DFT results

| compound | space group | case | experimental value | theory | result |
|---|---|---|---|---|---|
| Cs₇Ag₄ (0001) surface | No. 143 | - | - | DFT (r2SCAN) | surface formation energy 0.1 J/m^2 |
| Na2TlW2Mo2O12 | P42/nnm | - | - | DFT (PBEsol) | mass per unit volume 7.15 g/cm3; signed distance to the hull of all other phases (positive above) 39 meV atom⁻¹; density of states at the Fermi energy 0.18 per eV per atom |
| LaGaN₂ | No. 14 | - | - | G0W0 with the Wannier-Mott model (from r2SCAN) | lowest direct exciton energy (G0W0+BSE) 3.75 eV |
| AlSb | - | temperature: 300, grain: 20 | thermal conductivity = 60 W/(m K) (298 K, undoped), thermal conductivity = 60 W/(m K) (sphalerite, 300 K) | Boltzmann equation in PET-MAD, on a structure that the potential relaxed and DFT didn't | relative coherence contribution to the lattice thermal conductivity at room temperature (BTE, machine-learned potential) 1.04 %; fractional four-phonon scattering rate Γ4/Γ_tot of heat-carrying phonons at room temperature from the Boltzmann transport equation (BTE) using an ML interatomic potential 24.4 %; κ-weighted median phonon MFP (MLIP, BTE, 300 K) 315.7 nm; MLIP lattice thermal conductivity in the a direction at room temperature from the phonon BTE 45.66 W/m-K; κph,b (300 K, MLIP + BTE) 45.66 W/m-K; c-axis lattice thermal conductivity at room temperature from the Boltzmann transport equation with a machine-learned potential 45.66 W/m-K |